First-principles data

formula & symmetry & case & method & remark & result \\
\hline
Ca$_{2}$PtAl$_{3}$ & R$\bar{3}$m & point defect $\mathrm{C_{i}}^{×}$, 24-atom cell & DFT-r2SCAN & - & largest shift of a host atom 0.324 Å \\
CdSe & Fm-3m & Nb substituting for Cd, 1 in 16 & SG4 & doubtful & substitution energy 0.33 eV \\
GaI$_{2}$ & C2 & (100) slab, 16.5 Å film & DFT-r2SCAN & - & surface energy 0.06 J/m2 \\
Ba2MgPd4In3 & C222 & Sr substituting for Ba, 1 in 6 & PBEsol+DMFT & - & largest lasting moment of a d shell in the paramagnet 0.015 μB; largest instantaneous moment of a d shell 0.596 μB \\
La$_{4}$Al$_{2}$O & I4/mmm & - & SevenNet-0 (machine-learned potential) & - & volume 28.9 Å³/atom \\
Rh$_{6}$PtGa & C2/m & point defect $\mathrm{V_{Ga}}^{×}$, 32-atom cell, from the pure elements & PET-MAD-S 1.6 (machine-learned potential) & - & defect formation energy 3.13 eV \\
Ta$_{2}$AlO$_{6}$ & P4$_{2}$/mnm & (100) slab, 7.0 Å film & TASK & - & work function 3.46 eV \\
ordered LaPd$_{2}$Ga$_{0.5}$Al$_{1.5}$ & C222 & point defect $\mathrm{V_{Pd}}^{×}$ (site 1 of 3), 30-atom cell, from the pure elements & DFT-PBEsol & - & defect formation energy 1.72 eV \\